compound, symmetry, theory, remark, alloy formation enthalpy from the C2/m parent compounds Sr₅MgS₆ and Sr₅MgSe₆ [meV atom⁻¹]
Sr₅MgSeS₅, "Cm, no. 8", HSE06 hybrid DFT, doubtful: it includes the strain energy of another functional's geometry, 3.728
Sr5MgSe5S, Cm, HISS, doubtful: it includes the strain energy of another functional's geometry, 4.854